An O atom (bonded to 2 In and 2 Zn; 3.46 Å from the defect) at interstitial H (charge -1; as a hydroxyl; nearest metals Ga at 2.5 Å, In at 2.6 Å, Zn at 2.8 Å, Zn at 2.9 Å and In at 3.1 Å) in amorphous InGaZnO₄ (a-InGaZnO₄) was studied in LAK on r²SCAN geometries (remark: such values missed their lab check; a learned potential made the glass; it may ionize in a larger cell; metals trap two of the electrons, and in HSE06 such forms are almost never as stable as charge +1), where its ¹⁷O NMR quadrupolar coupling parameter C_Q equals -2.64 MHz.
free-standing rs-MgO(100) (bulk space group Fm-3m, thickness of 5 cation layers) (bare) was studied in r²SCAN+rVV10 (remark: the same calculation in HSE06 missed its lab check; the k-mesh can miss a band edge), where its IE from the bulk valence band edge (two-face mean) equals 5.46 eV.
CaNi₂Ge₂ in I4/mmm (r2SCAN structure) was studied in LAK + Boltzmann transport with a constant mean free path (remark: the same calculation in r2SCAN missed its lab check), where its ordinary low-field Hall coefficient R_H for B ∥ a at 295 K (negative for electrons) equals 0.245 ×10⁻¹⁰ m³/C, its ordinary Hall resistivity per unit field ρ_H/B at 295 K for weak B along c (negative for electron-like conduction) equals 0.926 ×10⁻¹⁰ m³/C and its low-field ordinary Hall constant at 295 K, averaged over field directions (positive if hole-like) equals 0.472 ×10⁻¹⁰ m³/C.
the reaction CH3CH2CH2* → CH3CH2CH* + H* on Mo(110) was studied in r²SCAN+rVV10//rev-vdW-DF2 (remark: the same calculation in rev-vdW-DF2 missed its lab check), where its barrier height from the adsorbed reactant to the transition state equals 0.63 eV.
Within r²SCAN+rVV10, a bilayer of α-In2Se3 (fourfold side down) on α-In2Se3 (fourfold side up) with its upper layer shifted 5/12 of the cell's long diagonal from AcBbA AbBcA stacking (under a vertical pressure of 0.5 GPa, sites lettered from the bottom, anions in capitals, AcBbA BcCaB is at 1/3) (remark: not checked against measurements; a layer's own planes slip at some shifts, so it may keep its form only by symmetry) is found to have an energy (enthalpy) relative to AcBbA BcCaB stacking of 12.24 meV per unit cell, a vdW gap d_vdW (atomic plane to atomic plane) of 3.079 Å and an electrostatic potential of the top vacuum region relative to the bottom one of -1.1 mV.
I-atom loss on electron ionization of gaseous CHClBrI (products: CHClBr⁺ + I + 2 e⁻) was studied in B2GP-PLYP-D3(BJ)//ωB97X-D3(BJ) (remark: this method's mean absolute error is over its lab check's limit), where its reaction threshold energy from thermochemistry at 0 K equals 10.01 eV.
layered hexagonal AlN (layers constrained to be planar) with 50% of the cations replaced by Sc atoms that fill adjacent basal planes one after another (stress-free, Al24Sc24N48 cell) was studied in r²SCAN+rVV10, where its cell length a equals 3.555 Å and its c-axis lattice parameter equals 4.240 Å.
Within scalar-relativistic CCSD(T), a single gas-phase pair of neutral Cr and Tc atoms (lowest electronic state found, relative to the separate atoms) (remark: not checked against measurements) is found to have an interaction energy at a separation of 0.7 Å of 526.4 eV, an interaction energy at a separation of 0.8 Å of 290.6 eV, an interaction energy at a separation of 0.9 Å of 164.9 eV, an interaction energy at a separation of 1 Å of 95.13 eV, an interaction energy at a separation of 1.1 Å of 54.61 eV and an interaction energy at a separation of 1.2 Å of 30.34 eV.
the reaction AlH(acac)* → Al(acac)* + H* on Al/Rh-terminated RhAl(110) (acac: acetylacetonate) was studied in r²SCAN+rVV10//rev-vdW-DF2 (remark: the same calculation in rev-vdW-DF2 missed its lab check; an earlier saddle may be higher), where its barrier height from the adsorbed reactant to the transition state equals 0.05 eV.
Within transition-state theory on rev-vdW-DF2//r²SCAN+rVV10, the reaction O-H* + MoCl5 → O-MoCl4* + HCl at a full inhibitor layer of aniline (bound by aniline + OH* → C6H6N* + H2O; 3.9 per nm²), less one molecule per cell, on amorphous Ta2O5 with 4.7 OH per nm² (1.27 nm² cell, gas at 10 Pa) (remark: not checked against measurements; one patch of a glass that a learned potential made; the adsorbed precursor is ionized, so this holds only at about one per cell; the slab has a lower form; with estimated vibrations) is found to have a base-10 logarithm of the per-site net rate in s⁻¹ at 250 °C, assuming no competing reactions of -1.3, a base-10 logarithm of the per-site net rate in s⁻¹ at 400 °C, assuming no competing reactions of -1.1 and a base-10 logarithm of the per-site net rate in s⁻¹ at 550 °C, assuming no competing reactions of -1.0.
A Zn atom (bonded to 4 O; 3.18 Å from the defect) at an O vacancy (charge 0; the missing O was bonded to 2 In and 2 Zn; nearest metals Zn at 1.6 Å, In at 2.0 Å, Zn at 2.2 Å, In at 2.6 Å and Zn at 2.7 Å) in a-In-Zn-O (cation ratio In:Zn = 1:3) was studied in LAK on r²SCAN geometries (remark: such values missed their lab check; a learned potential made the glass; it may ionize in a larger cell), where its C_Q (e²qQ/h) of ⁶⁷Zn equals 16.2 MHz.
Si(SiH₃)₃-H + H2O (aqueous Si–H cleavage, H₃PO₄-assisted, Si cluster model) (3 further explicit waters, etchant at 1 mol/L, direct path with no adduct) was studied in LC-ωPBE-D3(BJ)/SMD//B3LYP-D4 (remark: this method missed its lab check; the change with temperature is unreliable), where its log10 of the pseudo-first-order Eyring rate constant per bond in s⁻¹ at 80 °C and 1 mol/L etchant equals -10.2 and its log10 of the pseudo-first-order Eyring rate constant per bond in s⁻¹ at 160 °C and 1 mol/L etchant equals -7.8.